We ran PBE-D4 on GME-type SiO2 at 250 K and 1 bar (10% CF4 in N2) and found that its selectivity factor is 10.1.